We ran Boltzmann equation in r2SCAN+U on tetragonal K2CoV2O7 (P-421m, #113) (remark: without scattering by spins) and found that its κL,max/κL,min at 300 K from the r²SCAN+U phonon BTE is 2.12, its r2SCAN+U BTE phonon thermal conductivity κph in the direction of poorest heat conduction at 300 K is 0.60 W/m·K, its Tr(κph)/3 at 300 K from the phonon Boltzmann equation at the r2SCAN+U level is 1.05 W/m·K and its average κ_lat (r2SCAN+U, 300 K, grain size 20 nm) is 0.786 W/m·K.
We ran r2SCAN meta-GGA on tetragonal LiGdSb2 (P4/nmm, #129) and found that its ΔEf is -0.9 eV atom⁻¹.